r²SCAN predicts that an O atom (bonded to 2 In and 1 Ga; 3.39 Å from the defect) at interstitial H (charge -1; as a hydroxyl; nearest metals Ga at 2.7 Å, Zn at 2.7 Å, In at 2.9 Å, In at 2.9 Å and In at 3.1 Å) in a-InGaZnO (In:Ga:Zn = 2:2:1) (remark: not checked against measurements; a learned potential made the glass; metals trap two of the electrons, and in HSE06 such forms are almost never as stable as charge +1; without the cell's charged background, about 0.2 eV higher per unit of positive charge; with the core hole its sign may differ) has an O 1s binding energy shift without final-state effects, relative to the O average in the defect-free film of -0.01 eV and a defect-induced initial-state shift in the O 1s binding energy of the same atom of 0.19 eV.
r²SCAN gives an O atom (bonded to 2 In and 1 Ga; 2.63 Å from the defect) at an O vacancy holding one H (charge +1; as H on metal; the missing O was bonded to 4 In; nearest metals In at 2.0 Å, In at 2.3 Å, In at 2.6 Å, In at 2.6 Å and In at 3.5 Å) in a-InGaZnO (In:Ga:Zn = 4:1:1) (remark: not checked against measurements; a learned potential made the glass; without the cell's charged background, about 0.2 eV higher per unit of positive charge; with the core hole its sign may differ) an O 1s binding energy shift without final-state effects, relative to the O average in the defect-free film of 0.32 eV and a defect-induced initial-state shift in the O 1s binding energy of the same atom of 0.35 eV.
r²SCAN gives an O atom (bonded to 2 In, 1 Ga and 1 Zn; to 2 In and 1 Ga without the defect; 3.72 Å from the defect) at interstitial H (charge +1; as a hydroxyl; nearest metals Zn at 2.3 Å, Zn at 2.3 Å, Zn at 2.5 Å, In at 2.6 Å and In at 2.7 Å) in amorphous In-Ga-Zn oxide (In:Ga:Zn = 3:1:2) (remark: not checked against measurements; a learned potential made the glass; without the cell's charged background, about 0.2 eV higher per unit of positive charge; with the core hole its sign may differ) an O 1s binding energy shift without final-state effects, relative to the O average in the defect-free film of 0.22 eV and a defect-induced initial-state shift in the O 1s binding energy of the same atom of 0.63 eV.
r²SCAN predicts that an O atom (bonded to 1 In and 2 Ga; 2.94 Å from the defect) at an O vacancy holding one H (charge +1; as H on metal; the missing O was bonded to 1 Ga and 3 Zn; nearest metals Ga at 1.8 Å, Zn at 2.1 Å, Zn at 2.3 Å, Zn at 2.8 Å and Zn at 2.9 Å) in melt-quenched amorphous InGaZnO4 (quench rate 270 K/ps) (remark: not checked against measurements; a learned potential made the glass; without the cell's charged background, about 0.2 eV higher per unit of positive charge; with the core hole its sign may differ) has an O 1s binding energy shift without final-state effects, relative to the O average in the defect-free film of 0.01 eV and a defect-induced initial-state shift in the O 1s binding energy of the same atom of 0.04 eV.
r²SCAN gives an O atom (bonded to 4 In; 2.81 Å from the defect) at an O vacancy holding two H (charge +2; as one H on metal and a hydroxyl; the missing O was bonded to 2 In, 1 Ga and 1 Zn; nearest metals Ga at 1.8 Å, In at 2.2 Å, Zn at 2.5 Å, In at 2.5 Å and In at 3.6 Å) in amorphous In-Ga-Zn oxide (In:Ga:Zn = 2:3:1) (remark: not checked against measurements; a learned potential made the glass; without the cell's charged background, about 0.2 eV higher per unit of positive charge; with the core hole its sign may differ) an O 1s binding energy shift without final-state effects, relative to the O average in the defect-free film of -0.08 eV and a defect-induced initial-state shift in the O 1s binding energy of the same atom of 0.34 eV.
r²SCAN predicts that an O atom (neighbours Zn at 1.92 Å (which has 4 O), In at 2.06 Å (6 O), In at 2.13 Å (6 O), In at 2.23 Å (5 O); 3.37 Å from the defect) at an O vacancy holding one H (charge -1; as H on metal; the missing O was bonded to 1 In and 2 Ga; nearest metals Ga at 1.9 Å, In at 2.0 Å, Ga at 2.7 Å, Zn at 3.1 Å and Zn at 3.3 Å) in a-InGaZnO (In:Ga:Zn = 2:1:1) (remark: not checked against measurements; a learned potential made the glass; it may ionize in a larger cell; metals trap two of the electrons, and in HSE06 such forms are almost never as stable as charge +1; without the cell's charged background, about 0.2 eV higher per unit of positive charge; with the core hole its sign may differ) has an O 1s binding energy shift without final-state effects, relative to the O average in the defect-free film of 0.05 eV and a defect-induced initial-state shift in the O 1s binding energy of the same atom of -0.47 eV.
r²SCAN predicts that an O atom (bonded to 3 In and 1 Ga; 3.12 Å from the defect) at an O vacancy (charge 0; the missing O was bonded to 1 In and 2 Ga; nearest metals Ga at 1.6 Å, In at 1.7 Å, Ga at 2.4 Å, Zn at 2.6 Å and In at 3.4 Å) in a-InGaZnO (In:Ga:Zn = 3:1:1) (remark: not checked against measurements; a learned potential made the glass; with the core hole its sign may differ) has an O 1s binding energy shift without final-state effects, relative to the O average in the defect-free film of 0.22 eV and a defect-induced initial-state shift in the O 1s binding energy of the same atom of -0.12 eV.
r²SCAN gives an O atom (bonded to 2 In, 1 Ga and 1 Zn; 2.72 Å from the defect) at an O vacancy holding two H (charge 0; as two H on metals; the missing O was bonded to 3 In and 1 Zn; nearest metals Zn at 2.1 Å, In at 2.2 Å, In at 2.3 Å, In at 2.5 Å and Zn at 3.1 Å) in a-InGaZnO (In:Ga:Zn = 4:2:3) (remark: not checked against measurements; a learned potential made the glass; with the core hole its sign may differ) an O 1s binding energy shift without final-state effects, relative to the O average in the defect-free film of 0.05 eV and a defect-induced initial-state shift in the O 1s binding energy of the same atom of 0.16 eV.
r²SCAN predicts that an O atom (bonded to 2 In and 1 Zn; to 3 In and 1 Zn without the defect; 1.49 Å from the defect) at an O vacancy holding two H (charge +2; as one H on metal and a hydroxyl; the missing O was bonded to 3 In and 1 Zn; nearest metals In at 1.9 Å, In at 2.3 Å, Zn at 2.6 Å, In at 2.8 Å and In at 3.4 Å) in amorphous In-Ga-Zn oxide (In:Ga:Zn = 10:1:1) (remark: not checked against measurements; a learned potential made the glass; without the cell's charged background, about 0.2 eV higher per unit of positive charge; with the core hole its sign may differ) has an O 1s binding energy shift without final-state effects, relative to the O average in the defect-free film of -0.09 eV and a defect-induced initial-state shift in the O 1s binding energy of the same atom of -0.26 eV.
r²SCAN gives an O atom (bonded to 4 Ga; 2.69 Å from the defect) at an O vacancy (charge 0; the missing O was bonded to 3 Ga; nearest metals Ga at 1.5 Å, Ga at 1.7 Å, Ga at 2.0 Å, Ga at 2.8 Å and Ga at 3.1 Å) in amorphous Ga2O3 (remark: not checked against measurements; a learned potential made the glass; with the core hole its sign may differ) an O 1s binding energy shift without final-state effects, relative to the O average in the defect-free film of -0.35 eV and a defect-induced initial-state shift in the O 1s binding energy of the same atom of -0.20 eV.
r²SCAN gives an O atom (bonded to 2 Ga and 1 Zn; 3.98 Å from the defect) at interstitial H (charge -1; as H on metal; nearest metals Zn at 1.7 Å, In at 1.9 Å, Zn at 2.5 Å, In at 2.9 Å and Zn at 3.2 Å) in amorphous In-Ga-Zn oxide (In:Ga:Zn = 1:1:4) (remark: not checked against measurements; a learned potential made the glass; usually not the lowest form at this charge; without the cell's charged background, about 0.2 eV higher per unit of positive charge; with the core hole its sign may differ) an O 1s binding energy shift without final-state effects, relative to the O average in the defect-free film of 0.01 eV and a defect-induced initial-state shift in the O 1s binding energy of the same atom of 0.00 eV.
r²SCAN predicts that an O atom (bonded to 2 In and 2 Ga; 3.37 Å from the defect) at an O vacancy (charge 0; the missing O was bonded to 1 In and 2 Ga; nearest metals Ga at 1.6 Å, In at 1.6 Å, Ga at 2.7 Å, Ga at 3.0 Å and In at 3.2 Å) in amorphous ternary oxide containing indium and gallium in a mole ratio of 1 to 1 (remark: not checked against measurements; a learned potential made the glass; with the core hole its sign may differ) has an O 1s binding energy shift without final-state effects, relative to the O average in the defect-free film of -0.23 eV and a defect-induced initial-state shift in the O 1s binding energy of the same atom of -0.37 eV.